First-principles data

La3NPSb (space group P2_1/m), (110) surface, thickness t = 11.5 Å | AM05 | ionization energy: 3.07 eV
HgCd4S4Te (space group Imm2), (100) surface, thickness t = 8.5 Å | vdW-DF-cx | ionization energy: 5.22 eV
ZrYHCl (space group R3m), (11-20) surface, thickness t = 7.0 Å | PBEsol | ionization energy: 2.93 eV
AlBa2LiS4 (space group P2_1/m), (100) surface, thickness t = 13.7 Å | r2SCAN | ionization energy: 5.38 eV
Tl2S2Te (space group Cmc2_1), (110) surface, thickness t = 5.9 Å | mTASK | ionization energy: 4.35 eV
Sc2YN3 (space group Pmmn), (100) surface, thickness t = 8.1 Å | HSE06 | ionization energy: 3.17 eV
molybdenum dichloride dioxide (space group Pmc2_1), two-dimensional crystal, 2 ML | HSE06 | ionization energy: 8.98 eV
aluminum niobate (space group P2_12_12), (010) surface, thickness t = 9.9 Å | PBEsol | ionization energy: 6.61 eV